Crystal	Symmetry	System	Method	Remark	Result
cubic iridium (Ir)	Fm-3m, #225	Ti_Ir-H_i pair, cell with 108 lattice sites, defect–defect distance 1.85 Å, 3 bridging host atoms, H 3-fold coordinated to Ir	PBEsol on rescaled r²SCAN geometries	not checked against measurements	binding energy (positive for attraction) -0.071 eV
one additional S atom incorporated in an amorphous W$_{2}$N matrix	-	no ZPVE, mean of per-cell values	RPBE on rescaled r²SCAN geometries	not checked against measurements; a site's energy may be too low, if the glass itself settled; a cell of the glass isn't fully settled; a most stable site has a host atom moved to another place, and a lower one may have been missed; the glass itself settled at a site, which makes this unsure; a learned potential made the glass	energy of solution per solute atom at the most favorable site with respect to gas-phase triplet S$_{2}$ -1.29 eV
MgZnO2	Pmc21	interstitial Co, an ordered alloy	hybrid DFT (HSE06)	-	minimum Co–O interatomic distance in charge state +2 2.05 Å; minimum Co–O interatomic distance in charge state +1 1.87 Å
NH$_{2}$/NH-terminated β-Si$_{3}$N$_{4}$(0001) (6.0 NH$_{2}$/nm², 6.0 NH/nm²)	-	etch step (*N)2(*NH)Si(OCH3) + HF(g) + H2O(g) → (*N)2SiF(OCH3)···*NH2 + H2O(g) (HF adding across the Si-N back bond (to *NH), with H2O as the proton's relay), 1.50 nm² slab model	transition-state theory on RPBE//r²SCAN+rVV10	r2SCAN+rVV10 missed its lab check on barriers; the products lie above the transition state	log base 10 of the per-second reaction rate constant of the adsorbed species at 25 °C -11.6; log base 10 of the per-second reaction rate constant of the adsorbed species at 250 °C -1.2; log base 10 of the per-second reaction rate constant of the adsorbed species at 600 °C 4.3